DFT results

[HSE06] Li2TiN2 in P-3m1, neutral O interstitial, 45-atom cell, from the pure elements (remark: doubtful: it includes the strain energy of another functional's geometry): defect formation enthalpy ΔH_f = 2.6 eV
[MS-B86bl] WTi2SiC4 in P3m1, trigonal, tungsten-site tantalum (Ta_W), 1 in 4: electronic density of states near the Fermi level (within about 0.4 eV) = 0.259 states/eV per atom
[r2SCAN] InGa3N2As2 in R3m: cell parameter a = 3.643 Å, c lattice constant = 37.27 Å
[HSE06] Ge in P4_32_12, tetragonal, substitutional chromium (Cr_Ge) (site 1 of 2), 1 in 48: theoretical maximum bandgap in the neighbourhood of the Fermi energy = 0.225 eV, theoretical energy gap between occupied and unoccupied states = 0.225 eV, total magnetic moment per cell = 2 Bohr magnetons, maximum site-projected spin moment = 3.488 Bohr magnetons
[r2SCAN] TaMo6 in I4/mmm, tetragonal, (1 0 0)-oriented surface, 6.3 Å film: mean nearest-neighbour (NN) spacing = 2.541 Å, vertical distance between the film's topmost and bottommost nuclei = 4.937 Å, closest atom–atom distance = 2.490 Å
[HSE06] SnZnSeTe in Cm, neutral Te vacancy, 36-atom cell: theoretical maximum bandgap in the neighbourhood of the Fermi energy = 0.501 eV, theoretical energy gap between occupied and unoccupied states = 0.501 eV
[r2SCAN] MgTi2C in P6_3/mmc, hexagonal, (11-20)-oriented surface, 7.7 Å film: E_vac − E_F = 3.5 eV
[LDA] Tl2ReBr6 in C2/m, monoclinic, free-standing 2D crystal, 2 layers (remark: not the ground state): CBM depth below vacuum = 5.3 eV
[PBEsol] Co2GaAl in Fm-3m, cubic, (1 1 0)-oriented surface, 4.0 Å film: magnetization M = 0.3 μB per atom
[r2SCAN] rocksalt TiO: bulk modulus B_0 = 240 GPa
[HSE06] MnCoSn4, (100) thin film, about 10 Å thick, with Al for the outermost Sn: electronic density of states near the Fermi level (within about 0.2 eV) = 0.371 states/eV per atom, spin polarisation in the vicinity of the Fermi level = -5.72 %, maximum site-projected spin moment = 3.850 Bohr magnetons
[LDA] Ca3AsP2 in P-62m, hexagonal, arsenic-site silicon (Si_As), 1 in 6 (remark: doubtful: it includes the strain energy of another functional's geometry): ΔE_sub = 1.9 eV